Calculated properties

GaN, layered hexagonal, buckling suppressed by constraint, cation-site dopants Li (12.5%) and Ti (25%), stress-free, one quasi-random Ga30Ti12Li6N48 cell by LDA (remark: not checked against measurements) => total energy difference with respect to the wurtzite phase 152.4 meV per formula unit
zinc-blende-type GaN alloyed with Li and Hf at cation fractions of 12.5% and 25%, respectively, stress-free, one quasi-random Ga30Hf12Li6N48 cell by r²SCAN+rVV10 (remark: not checked against measurements) => total energy difference with respect to the wurtzite phase 101.2 meV per formula unit
zinc-blende-type ZnO alloyed with Li and Ga at cation fractions of 25% and 25%, respectively, stress-free, one quasi-random Zn24Li12Ga12O48 cell by HSE06 on r²SCAN+rVV10 geometries (remark: not checked against measurements) => total energy difference with respect to the wurtzite phase 17.8 meV per formula unit